When La2GeAt2 [R-3m] is calculated with r2SCAN with spin–orbit coupling, the valence spin splitting is 0.00 meV, the valence spin splitting coefficient α is 0.00 eV Å, the conduction spin splitting is 0.00 meV and the conduction spin splitting coefficient α is 0.00 eV Å. When Bi$_{2}$CrO$_{6}$ [Aea2, No. 41] is calculated with r2SCAN with spin–orbit coupling, the valence spin splitting is 0.00 meV, the valence spin splitting coefficient α is 0.07 eV Å and the conduction spin splitting is 9 meV. When NaLiSnSe$_{2}$ [C2/m, No. 12] is calculated with r2SCAN with spin–orbit coupling, the valence spin splitting is 0.00 meV, the valence spin splitting coefficient α is 0.00 eV Å, the conduction spin splitting is 0.00 meV and the conduction spin splitting coefficient α is 0.00 eV Å. When C14H10BrNS [P-1] is calculated with r2SCAN with spin–orbit coupling, the valence spin splitting is 0.00 meV, the valence spin splitting coefficient α is 0.00 eV Å, the conduction spin splitting is 0.00 meV and the conduction spin splitting coefficient α is 0.00 eV Å. When AgMgVO4 [I-4] is calculated with r2SCAN with spin–orbit coupling, the valence spin splitting is 48 meV and the conduction spin splitting is 0.00 meV. When K2NaLuF6 [Fm-3m] is calculated with r2SCAN with spin–orbit coupling, the valence spin splitting is 0.00 meV, the valence spin splitting coefficient α is 0.00 eV Å, the conduction spin splitting is 0.00 meV and the conduction spin splitting coefficient α is 0.00 eV Å. We ran r2SCAN with spin–orbit coupling on Rb$_{2}$KTlF$_{6}$ [C2/m, No. 12] and found that its valence spin splitting is 0.00 meV, its valence spin splitting coefficient α is 0.00 eV Å, its conduction spin splitting is 0.00 meV and its conduction spin splitting coefficient α is 0.00 eV Å. When C$_{18}$H$_{14}$N$_{4}$O$_{2}$ [P$\bar{1}$, No. 2] is calculated with r2SCAN with spin–orbit coupling, the valence spin splitting is 0.00 meV, the valence spin splitting coefficient α is 0.00 eV Å, the conduction spin splitting is 0.00 meV and the conduction spin splitting coefficient α is 0.00 eV Å. We ran r2SCAN with spin–orbit coupling on Cs$_{3}$RbTl$_{2}$Br$_{6}$ [C2/m, No. 12] and found that its valence spin splitting is 0.00 meV, its valence spin splitting coefficient α is 0.00 eV Å, its conduction spin splitting is 0.00 meV and its conduction spin splitting coefficient α is 0.00 eV Å. When CuAuS4 [P21/m] is calculated with r2SCAN with spin–orbit coupling, the valence spin splitting is 0.00 meV, the valence spin splitting coefficient α is 0.00 eV Å, the conduction spin splitting is 0.00 meV and the conduction spin splitting coefficient α is 0.00 eV Å. When MgZrWO$_{6}$ [P4$_{2}$nm, No. 102] is calculated with r2SCAN with spin–orbit coupling, the valence spin splitting is 0.00 meV and the conduction spin splitting is 44 meV. We ran r2SCAN with spin–orbit coupling on Ba3SrCa2W2O12 [P1] and found that its valence spin splitting is 1 meV and its conduction spin splitting is 0.00 meV. We ran r2SCAN with spin–orbit coupling on BaAl4S7 [Pmn21] and found that its valence spin splitting is 0.00 meV and its conduction spin splitting is 0.00 meV. When BeMoN$_{2}$ [P6$_{3}$mc, No. 186] is calculated with r2SCAN with spin–orbit coupling, the valence spin splitting is 0.00 meV, the valence spin splitting coefficient α is 0.10 eV Å and the conduction spin splitting is 27 meV. We ran r2SCAN with spin–orbit coupling on AsO2 [C2/c] and found that its valence spin splitting is 0.00 meV, its valence spin splitting coefficient α is 0.00 eV Å, its conduction spin splitting is 0.00 meV and its conduction spin splitting coefficient α is 0.00 eV Å. We ran r2SCAN with spin–orbit coupling on K$_{2}$Pb$_{2}$Se$_{2}$S [C2/m, No. 12] and found that its valence spin splitting is 0.00 meV, its valence spin splitting coefficient α is 0.00 eV Å, its conduction spin splitting is 0.00 meV and its conduction spin splitting coefficient α is 0.00 eV Å. When C$_{7}$H$_{16}$F$_{3}$NO$_{3}$S [P$\bar{1}$, No. 2] is calculated with r2SCAN with spin–orbit coupling, the valence spin splitting is 0.00 meV, the valence spin splitting coefficient α is 0.00 eV Å, the conduction spin splitting is 0.00 meV and the conduction spin splitting coefficient α is 0.00 eV Å. We ran r2SCAN with spin–orbit coupling on BaYAlSe$_{4}$ [P2$_{1}$/m, No. 11] and found that its valence spin splitting is 0.00 meV, its valence spin splitting coefficient α is 0.00 eV Å, its conduction spin splitting is 0.00 meV and its conduction spin splitting coefficient α is 0.00 eV Å. When C$_{14}$H$_{13}$NO$_{3}$S [P$\bar{1}$, No. 2] is calculated with r2SCAN with spin–orbit coupling, the valence spin splitting is 0.00 meV, the valence spin splitting coefficient α is 0.00 eV Å, the conduction spin splitting is 0.00 meV and the conduction spin splitting coefficient α is 0.00 eV Å. We ran r2SCAN with spin–orbit coupling on KLiF$_{2}$ [P4/nmm, No. 129] and found that its valence spin splitting is 0.00 meV, its valence spin splitting coefficient α is 0.00 eV Å, its conduction spin splitting is 0.00 meV and its conduction spin splitting coefficient α is 0.00 eV Å. We ran r2SCAN with spin–orbit coupling on Mg(NH$_{3}$)$_{2}$I$_{2}$ [C2/m, No. 12] and found that its valence spin splitting is 0.00 meV, its valence spin splitting coefficient α is 0.00 eV Å, its conduction spin splitting is 0.00 meV and its conduction spin splitting coefficient α is 0.00 eV Å. We ran r2SCAN with spin–orbit coupling on CaSn$_{3}$Cl$_{8}$ [R$\bar{3}$m, No. 166] and found that its valence spin splitting is 0.00 meV, its valence spin splitting coefficient α is 0.00 eV Å, its conduction spin splitting is 0.00 meV and its conduction spin splitting coefficient α is 0.00 eV Å. When CuAl$_{5}$Se$_{8}$ [C2, No. 5] is calculated with r2SCAN with spin–orbit coupling, the valence spin splitting is 0.00 meV, the valence spin splitting coefficient α is 0.07 eV Å, the conduction spin splitting is 0.00 meV and the conduction spin splitting coefficient α is 0.10 eV Å. We ran r2SCAN with spin–orbit coupling on GaBr$_{3}$ [P2$_{1}$/c, No. 14] and found that its valence spin splitting is 0.00 meV, its valence spin splitting coefficient α is 0.00 eV Å, its conduction spin splitting is 0.00 meV and its conduction spin splitting coefficient α is 0.00 eV Å. We ran r2SCAN with spin–orbit coupling on Ca(AsF$_{6}$)$_{2}$ [I$\bar{4}$2d, No. 122] and found that its valence spin splitting is 0.00 meV and its conduction spin splitting is 0.00 meV. We ran r2SCAN with spin–orbit coupling on C$_{20}$H$_{24}$Cl$_{4}$N$_{2}$O$_{4}$Pd [P$\bar{1}$, No. 2] and found that its valence spin splitting is 0.00 meV, its valence spin splitting coefficient α is 0.00 eV Å, its conduction spin splitting is 0.00 meV and its conduction spin splitting coefficient α is 0.00 eV Å. When AgGaS2 [Pmn21] is calculated with r2SCAN with spin–orbit coupling, the valence spin splitting is 0.00 meV, the valence spin splitting coefficient α is 0.12 eV Å, the conduction spin splitting is 0.00 meV and the conduction spin splitting coefficient α is 0.23 eV Å. When C8H10N8O2 [P21/c] is calculated with r2SCAN with spin–orbit coupling, the valence spin splitting is 0.00 meV, the valence spin splitting coefficient α is 0.00 eV Å, the conduction spin splitting is 0.00 meV and the conduction spin splitting coefficient α is 0.00 eV Å. When BaCaSe$_{2}$ [R3m, No. 160] is calculated with r2SCAN with spin–orbit coupling, the valence spin splitting is 0.00 meV and the conduction spin splitting is 0.00 meV. We ran r2SCAN with spin–orbit coupling on Y$_{6}$CdSi$_{2}$S$_{14}$ [P3, No. 143] and found that its valence spin splitting is 0.00 meV and its conduction spin splitting is 0.00 meV. When Li$_{6}$Sn$_{2}$O$_{7}$ [P$\bar{1}$, No. 2] is calculated with r2SCAN with spin–orbit coupling, the valence spin splitting is 0.00 meV, the valence spin splitting coefficient α is 0.00 eV Å, the conduction spin splitting is 0.00 meV and the conduction spin splitting coefficient α is 0.00 eV Å. When Ba$_{6}$P$_{3}$N [R$\bar{3}$, No. 148] is calculated with r2SCAN with spin–orbit coupling, the valence spin splitting is 0.00 meV, the valence spin splitting coefficient α is 0.00 eV Å, the conduction spin splitting is 0.00 meV and the conduction spin splitting coefficient α is 0.00 eV Å.